Simulation summary

Calculations on AuPd (Pmmn) with DFT (LDA) yield a DOS near EF (about ±0.2 eV) of 0.984 states/eV per atom.

Calculations on In2SbSe (P4/mmm) with MS-B86bl yield a DOS near EF (about ±0.2 eV) of 0.333 states/eV per atom and an average electron speed at the Fermi level of 9.702 10⁵ m/s.